Simulation summary

wurtzite Al0.75Sc0.25N co-doped with Zn (4.17% of cation sites) and Hf (4.17% of cation sites) (σ = 0, single SQS configuration, Al32Sc12Hf2Zn2N48) was studied in LDA (remark: the same calculation in r2SCAN+rVV10 missed its lab check), where its ε∞ perpendicular to c equals 5.38 and its extraordinary component of the high-frequency dielectric tensor, E ∥ c equals 5.68.
Within HSE06 ΔSCF on r²SCAN geometries, an O atom (of a hydroxyl; neighbours Ga at 1.84 Å (which has 4 O), In at 2.12 Å (5 O); H at 1.018 Å; 1.02 Å from the defect) at interstitial H (charge -1; as a hydroxyl; nearest metals Ga at 2.4 Å, Zn at 2.5 Å, In at 2.6 Å, Zn at 2.7 Å and Ga at 3.1 Å) in amorphous 2:1:1 indium-gallium-zinc oxide (remark: a learned potential made the glass; metals trap two of the electrons, and in HSE06 such forms are almost never as stable as charge +1; includes a lasting rearrangement of the glass; without the cell's charged background, about 0.2 eV higher per unit of positive charge) is found to have a core-electron binding energy shift ΔCEBE of O 1s from the O mean in the defect-free film of 1.14 eV.
The reaction ZnEt* → Zn* + Et* (further dissociation; following ZnEt2 → ZnEt* + Et*; the grafted Zn is bonded to three Ir of the surface) on adsorbate-free Ir(111) (1.02 nm² slab cell) was studied in r²SCAN+rVV10, where its net Bader charge of the reacting Ir atom at the saddle point equals 0.06 e, its net Bader charge of the reacting Zn atom at the saddle point equals 0.54 e and its net Bader charge of the reacting C atom at the saddle point equals -0.13 e.
Within transition-state theory on optB88-vdW//r²SCAN+rVV10, the reaction Ru(dmbd)(CO)3 → Ru(dmbd)(CO)2* + CO (Ru(dmbd)(CO)3 = tricarbonyl(2,3-dimethylbutadiene)ruthenium) on OH-terminated a-WO3 (4.1 OH/nm²) as a model for tungsten native oxide (A = 1.46 nm², P = 10 Pa) (remark: r2SCAN+rVV10 missed its lab check on sticking probabilities; a lower path may exist; one patch of a glass that a learned potential made) is found to have a log10(r_net / s⁻¹) per site at 150 °C, competing reactions neglected of -8.1, a log10(r_net / s⁻¹) per site at 250 °C, competing reactions neglected of -6.8, a log10(r_net / s⁻¹) per site at 350 °C, competing reactions neglected of -5.8 and a log10(r_net / s⁻¹) per site at 450 °C, competing reactions neglected of -5.1.